According to LDA, the (11$\bar{2}$0) face of V$_3$TiC$_2$P$_2$ [#156] (4.6 Å film) has a WF of 4.73 eV.
According to LDA, the (001) surface of ScPd4As2 [P42/mnm] (10.0 Å film) has a WF of 4.79 eV.
At the r2SCAN+SOC level, the (100) surface of SrLa2Sn2 [P4/mbm] (4.5 Å film) shows a WF of 2.54 eV.
At the r²SCAN level, the (10-11) surface of Ni6Ga8Al [R-3] (11.1 Å film) shows a WF of 4.65 eV.
According to r²SCAN, the (100) face of PdWNb$_6$ [#139] (11.4 Å film) has a WF of 4.35 eV.
According to LDA, the (010) face of Sn$_4$Co [#68] (5.7 Å film) has a WF of 4.21 eV.
According to GGA-PBEsol, the (110) surface of Ni5As [C2/m] (4.1 Å film) has a WF of 5.01 eV.
According to GGA-PBEsol, the (010) face of MgBaSi [#62] (7.1 Å film) has a WF of 3.10 eV.
According to r2SCAN+rVV10, the (11$\bar{2}$0) face of PtIr$_3$ [#166] (6.8 Å film) has a WF of 5.02 eV.
At the HSE level, the (10$\bar{1}$0) face of Co$_5$W [#189] (15.1 Å film) (remark: doubtful) shows a WF of 4.66 eV.
At the HSE03 level, the (110) surface of MgScZr2 [P4mm] (8.9 Å film) shows a WF of 3.52 eV.
At the r²SCAN level, the (100) face of W$_2$Nb$_5$Ta [#139] (11.4 Å film) shows a WF of 4.61 eV.